Calculated properties

## triclinic BaNpO4(OH)·H2O (P-1, no. 2)
DFT (r2SCAN) results
single-axis rms displacement u_rms (Ba, 298 K): 0.105 Å
single-axis rms displacement u_rms (Np, 298 K): 0.089 Å
single-axis rms displacement u_rms (O, 298 K): 0.130 Å
single-axis rms displacement u_rms (H, 298 K): 0.204 Å

## hexagonal NH4In(C2O4)2·2H2O (P6222, no. 180)
r2SCAN+rVV10 results
single-axis rms displacement u_rms (N, 298 K): 0.207 Å
single-axis rms displacement u_rms (H, 298 K): 0.251 Å
single-axis rms displacement u_rms (In, 298 K): 0.117 Å
single-axis rms displacement u_rms (C, 298 K): 0.128 Å
single-axis rms displacement u_rms (O, 298 K): 0.162 Å

## Ca2CuAlO5 (Ima2)
DFT (r2SCAN) results
single-axis rms displacement u_rms (Ca, 298 K): 0.079 Å
single-axis rms displacement u_rms (Cu, 298 K): 0.063 Å
single-axis rms displacement u_rms (Al, 298 K): 0.065 Å
single-axis rms displacement u_rms (O, 298 K): 0.084 Å

## scheelite-type CaMoO4 (I41/a, no. 88)
DFT (r2SCAN) results
single-axis rms displacement u_rms (Ca, 298 K): 0.085 Å
single-axis rms displacement u_rms (Mo, 298 K): 0.075 Å
single-axis rms displacement u_rms (O, 298 K): 0.097 Å

## hexagonal Tb(OH)3 (P63/m)
DFT (r2SCAN) results
single-axis rms displacement u_rms (Tb, 298 K): 0.075 Å
single-axis rms displacement u_rms (O, 298 K): 0.095 Å
single-axis rms displacement u_rms (H, 298 K): 0.187 Å

## orthorhombic GaAlO3 (Pna21, no. 33)
DFT (r2SCAN) results
single-axis rms displacement u_rms (Ga, 298 K): 0.060 Å
single-axis rms displacement u_rms (Al, 298 K): 0.064 Å
single-axis rms displacement u_rms (O, 298 K): 0.070 Å

## NbOI2 (C2)
r2SCAN+rVV10 results
single-axis rms displacement u_rms (Nb, 298 K): 0.086 Å
single-axis rms displacement u_rms (O, 298 K): 0.105 Å
single-axis rms displacement u_rms (I, 298 K): 0.106 Å

## cubic Y2Rh6BC (Fm-3m, no. 225)
DFT (r2SCAN) results
single-axis rms displacement u_rms (Y, 298 K): 0.070 Å
single-axis rms displacement u_rms (Rh, 298 K): 0.068 Å
single-axis rms displacement u_rms (B, 298 K): 0.075 Å
single-axis rms displacement u_rms (C, 298 K): 0.074 Å

## rhombohedral BiNiO3 (R3, no. 146)
r2SCAN+U results
single-axis rms displacement u_rms (Bi, 298 K): 0.070 Å
single-axis rms displacement u_rms (Ni, 298 K): 0.072 Å
single-axis rms displacement u_rms (O, 298 K): 0.084 Å

## La2SiO5 (C2/c)
DFT (r2SCAN) results
single-axis rms displacement u_rms (La, 298 K): 0.087 Å
single-axis rms displacement u_rms (Si, 298 K): 0.081 Å
single-axis rms displacement u_rms (O, 298 K): 0.113 Å

## tetragonal CsK2PdF5 (P4/mbm, no. 127)
DFT (r2SCAN) results
single-axis rms displacement u_rms (Cs, 298 K): 0.138 Å
single-axis rms displacement u_rms (K, 298 K): 0.128 Å
single-axis rms displacement u_rms (Pd, 298 K): 0.105 Å
single-axis rms displacement u_rms (F, 298 K): 0.152 Å

## MnVO3-I
r2SCAN+U results
single-axis rms displacement u_rms (Mn, 298 K): 0.078 Å
single-axis rms displacement u_rms (V, 298 K): 0.064 Å
single-axis rms displacement u_rms (O, 298 K): 0.077 Å

## Ba2GeS3F2 (Pnma)
DFT (r2SCAN) results
single-axis rms displacement u_rms (Ba, 298 K): 0.096 Å
single-axis rms displacement u_rms (Ge, 298 K): 0.094 Å
single-axis rms displacement u_rms (S, 298 K): 0.109 Å
single-axis rms displacement u_rms (F, 298 K): 0.113 Å

## tetragonal LaMg2H7 (P41212, no. 92)
DFT (r2SCAN) results
single-axis rms displacement u_rms (La, 298 K): 0.073 Å
single-axis rms displacement u_rms (Mg, 298 K): 0.094 Å
single-axis rms displacement u_rms (H, 298 K): 0.151 Å

## rhombohedral MgSn4Te5 (R-3m, no. 166)
r2SCAN+rVV10 results
single-axis rms displacement u_rms (Mg, 298 K): 0.131 Å
single-axis rms displacement u_rms (Sn, 298 K): 0.123 Å
single-axis rms displacement u_rms (Te, 298 K): 0.102 Å

## Zr3Pd4Bi4 (I-42m)
DFT (r2SCAN) results
single-axis rms displacement u_rms (Zr, 298 K): 0.076 Å
single-axis rms displacement u_rms (Pd, 298 K): 0.083 Å
single-axis rms displacement u_rms (Bi, 298 K): 0.082 Å